Task: estimate the r2SCAN+rVV10 result for TaMo2Te6 in #12.
Answer: enthalpy of formation -0.29 eV/atom

Q: What does r²SCAN give for RbNp(SO4)2 in #14?
A: The enthalpy of formation is -2.20 eV/atom.

Q: What does r²SCAN give for CeMgPdGe2 in #119?
A: The enthalpy of formation is -0.79 eV/atom.

Q: What does r²SCAN give for Zr5Ga2Sn in #140?
A: The enthalpy of formation is -0.59 eV/atom.

Q: What does r2SCAN+U give for FePaTcO6 in #163?
A: The enthalpy of formation is -2.45 eV/atom.

Q: What does r²SCAN give for V2RuPt2 in #12?
A: The enthalpy of formation is -0.45 eV/atom.

Q: What does r²SCAN give for Zr3PdPt2Ga2Al in #38?
A: The enthalpy of formation is -1.00 eV/atom.

Task: estimate the r²SCAN result for Sr2Pt4Zn3Sn in #115.
Answer: enthalpy of formation -0.77 eV/atom

Task: estimate the r2SCAN+rVV10 result for Cs2CaInSb2 in #72.
Answer: enthalpy of formation -0.72 eV/atom

Q: What does r²SCAN give for Lu2Pd2In in #127?
A: The enthalpy of formation is -0.91 eV/atom.

Task: estimate the r2SCAN+rVV10 result for lanthanum phosphide in #194.
Answer: enthalpy of formation -1.71 eV/atom
In the lab, LaP (NaCl type, Fm-3m) shows a formation enthalpy of -72.2 kcal/mol.

Q: What does r²SCAN give for LaPdCuAu in #160?
A: The enthalpy of formation is -0.61 eV/atom.

Q: What does r²SCAN give for V5WMo6 in Immm?
A: The enthalpy of formation is -0.13 eV/atom.

Task: estimate the r2SCAN+rVV10 result for RbBiS2 in R3m.
Answer: enthalpy of formation -0.92 eV/atom

Task: estimate the r2SCAN+rVV10 result for TcCl2F2 in #71.
Answer: enthalpy of formation -1.65 eV/atom

Task: estimate the r²SCAN result for Mg2CuGe2 in #12.
Answer: enthalpy of formation -0.15 eV/atom

Task: estimate the r²SCAN result for Nb2SbO6 in #15.
Answer: enthalpy of formation -2.45 eV/atom

Task: estimate the r²SCAN result for Hf4GePN2 in #187.
Answer: enthalpy of formation -1.37 eV/atom

Q: What does r2SCAN+rVV10 give for C6H8N2O6 in #2?
A: The enthalpy of formation is -0.66 eV/atom.

Q: What does r²SCAN give for NbMn3B2 in P6/mmm?
A: The enthalpy of formation is -0.22 eV/atom.

Q: What does r²SCAN give for Hf5In in #65?
A: The enthalpy of formation is -0.10 eV/atom.

Task: estimate the r²SCAN result for PdGa6Al in C2/m.
Answer: enthalpy of formation -0.12 eV/atom

Q: What does r²SCAN give for CrMnFe in P3m1?
A: The enthalpy of formation is 0.19 eV/atom.

Task: estimate the r2SCAN+rVV10 result for Fr4OBr2 in #139.
Answer: enthalpy of formation -1.56 eV/atom

Task: estimate the r²SCAN result for Zr6BAs2 in #189.
Answer: enthalpy of formation -0.89 eV/atom

Q: What does r²SCAN give for La2NiS in #63?
A: The enthalpy of formation is -1.30 eV/atom.

Task: estimate the r²SCAN result for Mg4AuSn3 in #123.
Answer: enthalpy of formation -0.21 eV/atom

Q: What does r2SCAN+rVV10 give for C7H5NOS in P-1?
A: The enthalpy of formation is -0.11 eV/atom.

Task: estimate the r²SCAN result for TaMnIr2 in #123.
Answer: enthalpy of formation -0.60 eV/atom

Task: estimate the r2SCAN+U+rVV10 result for Rb2NaTiCl6 in #71.
Answer: enthalpy of formation -2.14 eV/atom

Q: What does r2SCAN+rVV10 give for La5SnBi4 in #87?
A: The enthalpy of formation is -1.17 eV/atom.

Task: estimate the r2SCAN+rVV10 result for Cs3Mg2GeBr9 in P-3m1.
Answer: enthalpy of formation -1.65 eV/atom